Simulation summary

Calculations on a neutral V_Y center in CaCu5-type YCu5 (36-atom simulation cell, Cu-rich chemical potentials) with DFT-r2SCAN yield a formation energy of 1.99 eV.
With SevenNet-0 (machine-learned potential), we obtain for the vacancy-ordered double perovskite cesium hexabromoplatinate(110) surface (Fm-3m, No. 225) (15.0 Å thin film) a surface energy of 0.07 J/m².